First-principles data

LAK with a full core hole on r2SCAN geometries run on low-density non-crystalline InGaZnO₄ (mass density 4.75 g/cm³), O atom (neighbours Ga at 1.82 Å (which has 4 O), Zn at 1.88 Å (3 O), In at 2.54 Å (4 O); 3.37 Å from the defect) at an O vacancy (charge 0; the missing O was bonded to 2 In and 1 Ga; nearest metals In at 1.5 Å, Ga at 1.9 Å, Zn at 3.0 Å, In at 3.1 Å and Ga at 3.4 Å), 1 eV broadening, energy scale calibrated to ZnO's measured peak (remark: not checked against measurements; a learned potential made the glass; includes a lasting rearrangement of the glass) finished: absolute height of the 1st of 3 peaks in the oxygen K-edge absorption spectrum = 1.26 Mb, peak absorption cross section at the oxygen K edge (2nd peak out of 3) = 0.53 Mb, O K-edge XANES intensity at the top of peak 3 of 3 (as a cross section) = 0.47 Mb